Within DD-PBE0 on HSE06 geometries, the sulfur-tantalum pair (SO–TaHf) in monoclinic HfO$_{2}$ (charge -1, spin 1, on the O site with 3 Hf at a mean 2.08 Å, about C1 symmetry, nucleus: O with 3 Hf at 2.12 to 2.24 Å and 1 Ta at 2.16 Å, 2.16 Å from the atom with the most spin) is found to have an isotropic ¹⁷O hyperfine coupling a of 0.05 MHz, an axial ¹⁷O hyperfine coupling b (A∥ = a + 2b) of -2.67 MHz, a quadrupole coupling eQVzz/h of ¹⁷O of -0.78 MHz and a net spin on the atom (in its Voronoi cell) of 0.081 electrons.
A vanadium substitutional on aluminum in alpha-Al$_{2}$O$_{3}$ (charge +1, spin 1/2, about C1 symmetry, nucleus: O with 1 V at 1.80 Å and 3 Al at 1.91 to 2.07 Å, 1.8 Å from the atom with the most spin) was studied in r2SCAN on HSE06 geometries (remark: in a test radical the isotropic part was over 25% off the all-electron value), where its isotropic ¹⁷O hyperfine coupling a equals 6.58 MHz and its axial ¹⁷O hyperfine coupling b (A∥ = a + 2b) equals 1.22 MHz.
The gallium-vacancy pair (GaZr–VO) in m-ZrO$_{2}$ (charge 0, spin 1/2, on the O site with 3 Zr at a mean 2.09 Å, about C1 symmetry, nucleus: O with 4 Zr at 2.11 to 2.28 Å, 4.97 Å from the atom with the most spin) was studied in DD-PBE0 on HSE06 geometries (remark: this charge is never the stable one), where its isotropic ¹⁷O hyperfine coupling a equals -6.25 MHz, its axial ¹⁷O hyperfine coupling b (A∥ = a + 2b) equals -1.06 MHz, its quadrupole coupling eQVzz/h of ¹⁷O equals -0.74 MHz and its net spin on the atom (in its Voronoi cell) equals 0.008 electrons.